| compound | space group | system | method | remark | result |
|---|---|---|---|---|---|
| clean Cu(111) | - | N atom (in C6H15InN; bonded to 3 C, and to Cu of the surface) of reacted (3-dimethylaminopropyl)dimethylindium (split into C6H15InN (on Cu) and CH3 (on Cu)), θ = 1.14 nm⁻² | PBEsol ΔSCF on r²SCAN+rVV10 geometries | not checked against measurements; other products may be lower | core-level N 1s binding-energy shift (relative to N bonded to 3 C and In in gaseous InMe2(dmp), after adding the adsorbate-free surface's work function) -0.80 eV |
| (101) surface of α-cristobalite SiO₂ with Si-CH₃ groups at a coverage of 4.9 nm⁻² | - | N atom (in N2O; bonded to N and O) of reacted N2O (turned into CH3N2O (with CH3 from the slab, on Si)), θ = 0.61 nm⁻² | HSE06 ΔSCF on r²SCAN+rVV10 geometries | not checked against measurements; other products may be lower; less sure, as electrons probably drifted into a level that the hole pulls down | core-level N 1s binding-energy shift (relative to N bonded to N and O in gaseous N2O) -5.52 eV |
| β-Si₃N₄(0001) (6.0 NH₂/nm², 6.0 NH/nm²) | - | N atom (in C9H24HfN3; bonded to 2 C and Hf; accepting an H bond from N; one of 3 alike) of the adsorbed product of the step N-H* + Hf(NEtMe)4 → N-Hf(NEtMe)3* + HNEtMe, θ = 0.67 nm⁻² | PBEsol ΔSCF on r²SCAN+rVV10 geometries | not checked against measurements; the product may have lower forms | ΔBE(N 1s) relative to N bonded to 2 C and 1 Hf in Hf(NEtMe)4(g) -1.49 eV |
| clean Ir(111) | - | N atom (bonded to H and 2 C, and to Ir of the surface) of intact adsorbed HNMe2, θ = 0.98 nm⁻² | RPBE ΔSCF on r²SCAN+rVV10 geometries | not checked against measurements | core-level N 1s binding-energy shift (relative to N bonded to H and 2 C in gaseous HNMe2, after adding the adsorbate-free surface's work function) 0.48 eV |
| wurtzite AlN | - | complex formed by substitutional Ge on the Al site and interstitial N, charge 0, atom: N with 1 N at 1.47 Å, 1 Ge at 1.75 Å and 3 Al at 2.03 to 2.12 Å, part of the defect | r²SCAN ΔSCF | such values missed their lab check | N 1s BE shift vs. pristine crystal 0.81 eV; initial-state term of ΔE_B(N 1s) (defective minus perfect crystal) 0.88 eV; final-state term of the N 1s CLS (referenced to the defect-free bulk) -0.07 eV |
| a-Al₂O₃ functionalized with OH at 7.2 groups/nm² | - | N atom (bonded to H, N and C; donating an H bond to O) of intact adsorbed benzotriazole, θ = 0.90 nm⁻² | HSE06 ΔSCF on r²SCAN+rVV10 geometries | not checked against measurements; one small patch, and a learned potential made the glass; the surface is metastable, as it has a lower form | core-level N 1s binding-energy shift (relative to N bonded to H, C and N in gaseous benzotriazole) -0.51 eV |
| Si₃N₄ film on the Si(001) substrate | - | N atom (bonded to 3 Si at 1.70 to 1.72 Å; 2.6 Å from the defect's centre; 2.1 Å into the amorphous Si3N4 from the interface) at interstitial H (charge -1; 1.1 Å into the amorphous Si3N4 from the interface) in a stack | r²SCAN ΔSCF on HSE06 geometries | atoms' shifts narrowly missed their lab check; one small model of the interface | XPS binding-energy shift of N 1s from the same atom's defect-free value -0.45 eV |
| hydroxylated (1̄11) face of monoclinic-phase HfO₂ bearing 2.3 terminal and 2.3 bridging OH groups per square nanometer | - | N atom (in C8H25N4Sn; bonded to H, 2 C and Sn; donating an H bond to O) of reacted Sn(NMe2)4 (turned into C8H25N4Sn (with H from the slab, on Hf and O)), θ = 0.76 nm⁻² | PBEsol ΔSCF on r²SCAN+rVV10 geometries | not checked against measurements; other products may be lower | N 1s CLS w.r.t. N coordinated to 2 C and 1 Sn in a free Sn(NMe2)4 molecule 1.23 eV |
| clean Ru(0001) | - | N atom (bonded to 2 H, and to 2 Ru of the surface) of intact adsorbed NH2, θ = 0.99 nm⁻² | PBEsol ΔSCF on r²SCAN+rVV10 geometries | not checked against measurements | N 1s BE shift from N with 3 bonded H neighbors in NH₃ vapor (WF of the adsorbate-free surface added) -2.21 eV |
| wurtzite GaN | P6₃mc, #186 | complex formed by substitutional P on the N site and interstitial Ga, charge +3, atom: N with 5 Ga at 1.98 to 2.11 Å, 2.0 Å from the defect | HSE06 ΔSCF on r²SCAN geometries | such values missed their lab check | N 1s BE shift vs. pristine crystal 1.82 eV |
| sinoite (Si₂N₂O) | - | complex formed by substitutional F on the O site and the O vacancy, charge +1, atom: N with 3 Si at 1.68 to 1.75 Å, 2.7 Å from the defect | HSE06 ΔSCF on r²SCAN geometries | such values missed their lab check | N 1s BE shift vs. pristine crystal 1.01 eV |
| Si3N4 on the polar faces of Al0.25Ga0.75N | - | N atom (bonded to 3 Si at 1.74 to 1.82 Å; 1.8 Å from the defect's centre; 1.8 Å into the amorphous Si3N4 from the interface at the N face (000-1) of Al0.25Ga0.75N) at a Si dangling bond (backed by three N) (charge 0; spin moment 1 μB; 1.0 Å into the amorphous Si3N4 from the interface at the N face (000-1) of Al0.25Ga0.75N) in a stack | r²SCAN ΔSCF on HSE06 geometries | atoms' shifts narrowly missed their lab check; one small model of the interface; the mean of any spin-split line; includes this model's interface dipole | N 1s XPS chemical shift relative to the average binding energy inside defect-free Al₀.₂₅Ga₀.₇₅N 0.44 eV |
| Si(100)-p(2×2) (clean, buckled dimers) | - | N atom (in C2H6N; bonded to 2 C, and to Si of the surface) of the adsorbed product of the step SiMe3(NMe2) → SiMe3* + NMe2*, θ = 0.85 nm⁻² | r²SCAN ΔSCF on r²SCAN+rVV10 geometries | not checked against measurements; the product may have lower forms | N 1s binding energy shift vs. N bound to 2 C and Si in gas-phase DMATMS -0.64 eV; initial-state term of the nitrogen 1s core-level shift (CLS), taking nitrogen bonded to 2 C and Si in an isolated (CH₃)₃SiN(CH₃)₂ molecule as zero 1.35 eV; final-state (relaxation) part of the N 1s binding-energy shift vs N bound to 2 C and one Si in gaseous (dimethylamino)trimethylsilane -1.99 eV |
| Mo(110)-(2×1)-O (θ = 1/2, 3-fold hollow sites) | - | N atom (bonded to 2 C and Sn, and to Mo of the surface; one of 2 alike) of intact adsorbed Sn(NMe2)4, θ = 0.89 nm⁻² | RPBE ΔSCF on r²SCAN+rVV10 geometries | not checked against measurements | N 1s core-electron binding energy shift (ΔCEBE) relative to N attached to 2 C and one Sn in gaseous TDMASn, corrected by adding the work function of the surface without adsorbates 0.04 eV |
| GaN/SiO₂ heterostructure formed on the polar surfaces of GaN | - | N atom (bonded to 1 H at 1.01 Å and 3 Ga at 1.96 to 1.97 Å; bonded to the added H; 3.7 Å into the GaN from the interface at the Ga face (0001) of GaN) at interstitial H (charge +1; 4.7 Å into the GaN from the interface at the Ga face (0001) of GaN) in a stack | HSE06 ΔSCF | atoms' shifts narrowly missed their lab check; one small model of the interface | XPS binding-energy shift of N 1s from the same atom's defect-free value 1.26 eV |
| pristine C54 TiSi₂(001) | - | N atom (in C8H21N2Si; bonded to H, C and Si, and to Ti of the surface; one of 2 alike) of reacted SiH2(NHtBu)2 (split into C8H21N2Si (on Si and Ti) and H (on Si)), θ = 0.64 nm⁻² | r²SCAN ΔSCF on r²SCAN+rVV10 geometries | not checked against measurements; the thin slab distorts; the surface is metastable, as it has a lower form; other products may be lower | core-level N 1s binding-energy shift (relative to N bonded to H, C and Si in gaseous SiH2(NHtBu)2, after adding the adsorbate-free surface's work function) -0.68 eV; initial-state part of the N 1s shift (relative to N bonded to H, C and Si in gaseous SiH2(NHtBu)2, after adding the adsorbate-free surface's work function) 1.76 eV; final-state (screening) part of the N 1s shift (relative to N bonded to H, C and Si in gaseous SiH2(NHtBu)2, after adding the adsorbate-free surface's work function) -2.44 eV |